Crystal & Space group & System & Method & Remark & Result \\
\hline
amorphous oxide with a metal composition of In:Ga:Zn = 3:1:1 & - & In atom (neighbours O at 2.09, 2.10, 2.28 and 2.29 Å; H at 1.91 Å; nearest metal Ga at 3.19 Å; 1.91 Å from the defect) at an O vacancy holding one H (charge +1; as H on metal; the missing O was bonded to 4 In; nearest metals In at 2.1 Å, In at 2.2 Å, In at 2.6 Å, In at 2.6 Å and In at 3.7 Å) & DFT-r2SCAN & not checked against measurements; a learned potential made the glass; without the cell's charged background, about 0.2 eV higher per unit of positive charge; with the core hole its sign may differ & initial-state In 1s binding-energy shift (relative to its element's mean in the defect-free film) 0.78 eV; initial-state In 1s binding-energy shift (relative to the same atom without the defect) 0.33 eV \\
vacuum-separated Hf$_{0.5}$Zr$_{0.5}$O$_{2}$ (001) slab containing 6 cation planes and constructed from the non-centrosymmetric orthorhombic structure (space group Pca2_1) & - & polar axis along c, alternating Hf/Zr layers, substitution of 2 F for one O, 1 per face per 26 Å² cell, face polarity labels taken from the as-cut slab & PBEsol on r²SCAN+rVV10 geometries & not checked against measurements; the film left that phase as it relaxed, and what it became depends on the search & excess energy per surface area (mean of both faces, relative to the crystal and free HF and H2O at 0 K) -0.150 J/m²; energy relative to the bulk monoclinic (P21/c) phase and free HF and H2O at 0 K 14.6 meV per cation; vacuum level at the polarization's positive face minus that at its negative face 0.00 eV \\
HfO2 & Pca21 & C on O's site next to Mg on Hf's site, charge +1, spin 1/2, on the O site with 3 Hf at a mean 2.10 Å, about C1 symmetry, nucleus: O with 1 Mg at 2.03 Å and 3 Hf at 2.14 to 2.22 Å, 3.21 Å from the atom with the most spin & DFT-HSE06 & the electron may be partly the host's own & isotropic ¹⁷O hyperfine coupling a -8.73 MHz; axial ¹⁷O hyperfine coupling b (A∥ = a + 2b) -2.07 MHz; quadrupole coupling eQVzz/h of ¹⁷O 1.47 MHz; field-gradient asymmetry η 0.20; net spin on the atom (in its Voronoi cell) 0.019 electrons; net s spin on the atom (in its PAW sphere) 0.001 electrons \\
substitutional C on the O site near the amorphous Al$_{2}$O$_{3}$/bixbyite In$_{2}$O$_{3}$(001) interface & - & at a depth of 0.4 Å in amorphous Al$_{2}$O$_{3}$ from interface 1 & TASK & one site in one model; includes a wider rearrangement of the stack; the same calculation in HSE06 missed its lab check & transition level above valence band of bixbyite In2O3 (+4/-2) 2.05 eV \\